β-Si3N4(0001) with 6.0 NH2 and 6.0 NH per nm², C atom (bonded to H and 2 C) of intact adsorbed hexafluoroacetylacetone (enol), coverage 0.67 per nm² / r²SCAN on r²SCAN+rVV10 geometries (remark: at best metastable, as a reacted form is lower) / Bader effective charge of carbon in the ground state: -0.06 e / final-state partial charge on C from Bader analysis, including the charge of the core hole: -1.22 e / screening electrons gained by the adsorbate with the core hole (Bader count, which overstates charge transfer): 0.18